Simulation summary

We ran GGA-PBEsol on half-Heusler NaMgP and found that its ΔH_f is -0.52 eV atom⁻¹.
When Ni3Sb [I4/mmm] is calculated with r²SCAN, the electrical resistivity at 300 K is 13.5 μΩ-cm.